Simulation summary

[HSE06] self-trapped holes (a peroxide at charge +2) in amorphous Ga2O3, on atoms within a few Å of an O site at the top of the valence band, originally bonded to Ga at 1.84 Å, Ga at 1.90 Å (remark: a learned potential made the glass; not checked against measurements, and a related check on crystals missed; a single hole may be bound too weakly; one site in one model; includes a lasting rearrangement of the glass): correlation energy U = -0.09 eV
[HISS] interstitial oxygen in amorphous indium gallium zinc oxide (In:Ga:Zn = 1:3:2), site with a peroxide configuration at q = 0, O–Ga = 1.87 Å and O–Zn = 2.03 Å on one O, O–Zn = 2.13 Å and O–In = 2.20 Å on the other (remark: a learned potential made the glass; not checked against measurements, and a related check on crystals missed; a single hole may be bound too weakly; one site in one model; includes a lasting rearrangement of the glass): correlation energy U = -0.86 eV
[r²SCAN] single oxygen vacancy near the interface between (100)-oriented orthorhombic Hf0.5Zr0.5O2 and the amorphous SiO2 beneath it, site bonded to 1 Hf and 1 Zr, 0.7 Å on the orthorhombic Hf0.5Zr0.5O2 side of interface 1 (remark: one site in one model; the same calculation in HSE06 missed its lab check): effective U for charge state +1 = 0.53 eV
[HSE06] interstitial O2 in a-InGaZnO with In:Ga:Zn = 5:1:6, site by a void, relaxed structure for q = 0: triplet O2, zero metal coordination on each O (remark: a learned potential made the glass; not checked against measurements, and a related check on crystals missed; one site in one model): correlation energy U = 0.97 eV
[DD-PBE0] an interstitial O2 molecule in amorphous In-Ga-Zn oxide (In:Ga:Zn = 4:1:1), at a site beside a void where it rests at charge 0 as a triplet O2 molecule, with O bonded to Zn at 2.33 Å, and O bonded to no metal (remark: a learned potential made the glass; not checked against measurements, and a related check on crystals missed; one site in one model): correlation energy U = -0.14 eV
[HSE06] N_O in a-InGaZnO4 (cooling rate 3 K/ps), site-averaged value (remark: a learned potential made the glass; not checked against measurements, and a related check on crystals missed; a single hole may be bound too weakly): correlation energy U = -0.03 eV
[r²SCAN] nitrogen incorporated in place of oxygen in an amorphous oxide of In, Ga and Zn in the atomic ratio 2:1:1, O site originally coordinated by two Zn at 1.91 and 1.95 Å and two In at 2.18 and 2.28 Å (remark: a learned potential made the glass; not checked against measurements, and a related check on crystals missed; a single hole may be bound too weakly; one site in one model): correlation energy U = 0.53 eV
[HSE06 (relaxed in HSE06)] interstitial O in amorphous In-Zn oxide (In:Zn = 1:1), at a site where it rests at charge 0 as a peroxide ion, with O bonded to Zn at 2.01 Å, Zn at 2.09 Å, In at 2.22 Å, and O bonded to In at 2.15 Å, In at 2.46 Å (remark: a learned potential made the glass; not checked against measurements, and a related check on crystals missed; one site in one model): correlation energy U = -0.94 eV
[HISS] interstitial H atom in the vicinity of the a-Al2O3/a-InGa3Zn2O8 interface, 1.9 Å inside a-Al2O3 from interface 1, coordinated by 1 O (q = +1) or 1 Ga (q = -1) (remark: one site in one model; the H stays a proton, with its electrons on the stack's own atoms; its depth differs with its charge; the same calculation in HSE06 missed its lab check): effective U for charge state 0 = -0.86 eV
[HISS] an O dangling bond (backed by one Hf) near the interface of amorphous HfO2 on monolayer WSe2, 1.3 Å into the amorphous HfO2 from interface 1 (remark: one site in one model; the same calculation in HSE06 missed its lab check): effective U for charge state 0 = -0.11 eV
[HISS] interstitial C near the interface of SiO2 with the polar 4H-SiC faces, (0001) and (000-1), 0.7 Å into the 4H-SiC from interface 2, the C face, (000-1), of 4H-SiC against SiO2, bonded to 1 C + 3 Si at charge +2, bonded to 1 C + 1 H + 2 Si at charge -2 (remark: one site in one model; the same calculation in HSE06 missed its lab check): effective U for charge state +1 = 0.92 eV
[DD-PBE0] O2 as a molecular interstitial in an amorphous oxide with cation composition In:Zn = 2:1, at a site beside a void where it rests at charge 0 as a triplet O2 molecule, with O bonded to Zn at 2.18 Å, In at 2.62 Å, and O bonded to In at 2.59 Å (remark: a learned potential made the glass; not checked against measurements, and a related check on crystals missed; one site in one model; includes a lasting rearrangement of the glass): correlation energy U = 0.96 eV
[HISS] interstitial H near the interface of Si3N4 on the polar faces of Al0.25Ga0.75N, 1.4 Å into the amorphous Si3N4 from interface 1, the metal face, (0001), of Al0.25Ga0.75N against Si3N4, bonded to 1 N at charge +1, bonded to 1 Si at charge -1 (remark: one site in one model; the defect moves or rebonds away from this site; the H stays a proton, with its electrons on the stack's own atoms; the same calculation in HSE06 missed its lab check): effective U for charge state 0 = -1.79 eV
[HSE06] interstitial O atom in the vicinity of the a-SiO2/a-InGaZnO4 interface, 1.1 Å from interface 2 in a-InGaZnO4, bonded to 3 In for q = +2 and to 1 Ga + 2 Zn for q = -2 (remark: one site in one model; the defect moves or rebonds away from this site; not converged with the cell's size; this method missed its lab check): effective U for charge state +1 = 0.50 eV, effective U for charge state -1 = -0.30 eV
[HSE06 (relaxed in HSE06)] interstitial O in non-crystalline In-Ga oxide of metal ratio In:Ga = 2:1, at a site where it rests at charge 0 as a peroxide ion, with O bonded to Ga at 2.03 Å, In at 2.17 Å, In at 2.58 Å, and O bonded to Ga at 2.13 Å, In at 2.23 Å (remark: a learned potential made the glass; not checked against measurements, and a related check on crystals missed; one site in one model): correlation energy U = -1.44 eV
[HSE06 (relaxed in HSE06)] interstitial O in non-crystalline In-Ga oxide of metal ratio In:Ga = 1:2, where the defect of charge 0 is a peroxide species, each O coordinated to Ga and In, the first at 1.95 and 2.25 Å, the second at 1.97 and 2.30 Å, respectively (remark: a learned potential made the glass; not checked against measurements, and a related check on crystals missed; one site in one model; includes a lasting rearrangement of the glass; a lower form of another sort isn't counted): correlation energy U = -0.91 eV
[TASK] a Si dangling bond (backed by three Si) near the interface of Hf0.5Zr0.5O2/SiO2 on Si(001), 0.6 Å into the Si from interface 1, the upper (001) face of Si against SiO2 (remark: one site in one model; the same calculation in HSE06 failed its lab check): effective U for charge state 0 = 0.84 eV
[HISS] oxygen vacancy (V_O) close to the interface between amorphous HfO2 and amorphous InGaZnO4, d = 4.0 Å from interface 1 into a-InGaZnO4, local coordination 3 × Ga (remark: one site in one model; includes a wider rearrangement of the stack; not converged with the cell's size; a lower structure may be missing; the same calculation in HSE06 missed its lab check): effective U for charge state +1 = -1.60 eV
[HISS] nitrogen incorporated in place of oxygen in an amorphous oxide of In, Ga and Zn in the atomic ratio 3:1:1, O site originally coordinated by Ga (1.83 Å) and two In (2.07 and 2.20 Å) (remark: a learned potential made the glass; not checked against measurements, and a related check on crystals missed; a single hole may be bound too weakly; one site in one model): correlation energy U = 0.93 eV
[HSE06] N on O's site in amorphous In-Zn oxide (In:Zn = 1:5), at an O site originally bonded to Zn at 2.02 Å, Zn at 2.04 Å, Zn at 2.05 Å, In at 2.30 Å (remark: a learned potential made the glass; not checked against measurements, and a related check on crystals missed; a single hole may be bound too weakly; one site in one model): correlation energy U = -0.56 eV
[HISS] near-interface N vacancy in Al2O3/Al0.25Ga0.75N(0001), Al2O3/Al0.25Ga0.75N(0001) (Ga face) interface 1, site in the Al0.25Ga0.75N 1.5 Å from the interface, 1 Al + 3 Ga neighbours (remark: one site in one model; the defect moves or rebonds away from this site; not converged with the cell's size; the same calculation in HSE06 missed its lab check): effective U for charge state +2 = -0.07 eV, effective U for charge state +1 = 2.72 eV
[HSE06] V_O near the Al2O3/4H-SiC(0001) interface, 0.8 Å into the amorphous Al2O3 from interface 1, the Si face, (0001), of 4H-SiC against Al2O3, at a site bonded to 1 Al + 1 Si (remark: one site in one model; includes a wider rearrangement of the stack; a lower structure may be missing; this method missed its lab check): effective U for charge state +1 = -0.17 eV
[r²SCAN] N on O's site in amorphous Ga-Zn oxide (Ga:Zn = 1:1), at an O site originally bonded to Ga at 1.80 Å, Zn at 1.85 Å, Zn at 1.96 Å (remark: a learned potential made the glass; not checked against measurements, and a related check on crystals missed; a single hole may be bound too weakly; one site in one model): correlation energy U = 0.70 eV
[r²SCAN] one N atom replacing one O atom in amorphous In-Ga oxide (In:Ga atomic ratio 1:1), at an O site with original bond lengths of 1.84 and 1.86 Å (Ga–O) and 2.08 Å (In–O) (remark: a learned potential made the glass; not checked against measurements, and a related check on crystals missed; a single hole may be bound too weakly; one site in one model): correlation energy U = 0.22 eV